Q: What does LAK ΔSCF on r2SCAN geometries give for a Zn atom (with a share of the trapped electrons; neighbours O at 1.96, 1.99 and 2.11 Å; nearest metal Ga at 2.46 Å; 3.58 Å from the defect) at interstitial H (charge -1; as a hydroxyl; nearest metals In at 2.6 Å, Zn at 2.6 Å, Ga at 2.7 Å, In at 2.7 Å and In at 2.7 Å) in amorphous InGaZnO4 (remark: not checked against measurements; a learned potential made the glass; metals trap two of the electrons, and in HSE06 such forms are almost never as stable as charge +1; without the cell's charged background, about 0.2 eV higher per unit of positive charge)?
A: The EB(Zn 2p) − ⟨EB(Zn 2p, defect-free film)⟩ is 0.05 eV.

Task: estimate the LAK ΔSCF on r2SCAN geometries result for a Zn atom (with a share of the trapped electrons; neighbours O at 1.95, 1.97 and 2.16 Å; nearest metal Zn at 2.55 Å; 1.59 Å from the defect) at an O vacancy (charge 0; the missing O was bonded to 4 Zn; nearest metals Zn at 1.6 Å, Zn at 1.7 Å, Zn at 1.7 Å, Zn at 1.9 Å and Zn at 3.7 Å) in a-Ga-Zn-O (cation ratio Ga:Zn = 1:5) (remark: not checked against measurements; a learned potential made the glass).
Answer: EB(Zn 2p) − ⟨EB(Zn 2p, defect-free film)⟩ 0.30 eV